At the r2SCAN meta-GGA level, rhombohedral ordered CdS0.5Se0.5 (space group R-3m, no. 166) shows a calculated min. direct gap of 0.344 eV.